First-principles data

HSE gives KTlI2 (R3m) (+1.5% [11-20] uniaxial strain) a theoretical band gap of 3.60 eV.
GGA-PBEsol gives Tl2Se (P-3m1) (with the lattice vectors of In2Se) a density of states within about 0.2 eV of the Fermi level of 0.230 states/eV per atom.
HSE gives KIBr2 (R-3m) a theoretical smallest direct gap of 3.225 eV, a hole mass (harmonic mean over directions) of 1.415 m_e, an elastic constant C11 of 9.64 GPa, an elastic constant C12 of 11.61 GPa, an elastic constant C13 of 5.82 GPa and an elastic constant C33 of 10.20 GPa.
PET-OMAD-S (machine-learned potential) predicts that antiperovskite Y3TlC has a bulk modulus of 78 GPa.
GGA-PBEsol gives Hf2WAu (P4/mmm) a density of states within about 0.2 eV of the Fermi level of 0.756 states/eV per atom, a mean Fermi velocity of 4.375 10⁵ m/s, a shear modulus (Hill average) of 58.45 GPa, a Young's modulus (Hill average) of 157.4 GPa, an elastic constant C11 of 245.2 GPa and an elastic constant C12 of 152.8 GPa.
r²SCAN predicts that ScPtPdIn (F-43m) has a volume of 17.4 Å³/atom.
r²SCAN predicts that MgYPdCu (F-43m) has a density of states within about 0.2 eV of the Fermi level of 0.612 states/eV per atom, a mean Fermi velocity of 6.127 10⁵ m/s, a shear modulus (Hill average) of 21.51 GPa, a Young's modulus (Hill average) of 59.49 GPa, an elastic constant C11 of 118.3 GPa and an elastic constant C12 of 67.39 GPa.
When Be (P63/mmc) is measured, a = 2.286, c = 3.583 Å (hcp, 291 K) and the density is 1850 kg/m³ (at STP). r²SCAN predicts that Be (P63/mmc) has a lattice constant a of 2.260 Å, a lattice constant c of 3.577 Å, a density of 1.891 g/cm³, a mean distance to the nearest neighbour of 2.214 Å and a mean distance from Be to its 12 nearest neighbours of 2.237 Å.
r²SCAN gives Au3TaSe4 (P-43m) a theoretical band gap of 0.62 eV.
HISS gives MgCd2Zn2O5 (R3m) (-1% biaxial strain in the (10-10) plane) a theoretical smallest direct gap of 2.615 eV, an energy relative to the unstrained cell of 1.595 meV/atom and a mean in-plane stress, positive in tension of -1.900 GPa.
r²SCAN predicts that AgCaScF6 (P3) has a shear modulus (Hill average) of 41.06 GPa, a Young's modulus (Hill average) of 109.2 GPa, an elastic constant C11 of 150.3 GPa, an elastic constant C12 of 76.76 GPa and an elastic constant C13 of 87.17 GPa.
HSE12s predicts that SrCO3 (R3m) (+1% [1-100] uniaxial strain) has a lowest optical phonon at the zone centre (negative if imaginary) of 94.66 cm⁻¹.
GGA-PBEsol gives LaCoIn5 (P4/mmm) a lowest optical phonon at the zone centre (negative if imaginary) of 64.25 cm⁻¹.
HSE predicts that Cs2NaAlCl6 (Fm-3m) has a theoretical band gap of 5.54 eV.
r²SCAN predicts that stannite Cu2MnSnS4 has a volume of 20.3 Å³/atom.
vdW-DF2 predicts that Ti3Mn (Immm) has a theoretical band gap of 0.00 eV.
GGA-PBEsol predicts that GaAl2PAs2 (I-4m2) has a formation energy of -0.43 eV/atom.
LDA predicts that SrBiSbSnO6 (R3) has an electron effective mass of 1.51 m_e.
GGA-PBEsol predicts that Mg2Cd2HgTe5 (R3m) (remark: without LO-TO splitting) has a highest zone-center phonon of 269 cm-1.
PET-OMAD-S (machine-learned potential) predicts that Zn5S2Te3 (I-4m2) (remark: without LO-TO splitting) has a highest zone-center phonon of 281 cm-1.
MACE-MPA-0 (machine-learned potential) predicts that PdCuSbO (P4/nmm) has a volume of 19.4 Å³/atom.
GGA-PBEsol predicts that Mg4CdZnSe6 (P2/m) (remark: doubtful) has a mean electronic relative permittivity of 8.227 and a long-wavelength refractive index (mean over directions) of 2.868.
GGA-PBEsol gives Ga2Te5 (I4/m) (-1.2% equibiaxial strain in (001)) an energy relative to the unstrained cell of 1.840 meV/atom and a mean in-plane stress, positive in tension of -0.699 GPa.
r²SCAN predicts that Ta2CB (P-3m1) has a formation energy of -0.25 eV/atom.